Simulation summary

At the SCAN level, ordered PbHf0.5Zr0.5O3 [P4mm] (remark: doubtful: it includes the strain energy of another functional's geometry) shows an energy of mixing from PbHfO3 and PbZrO3 in the P4mm structure of 0.699 meV/atom.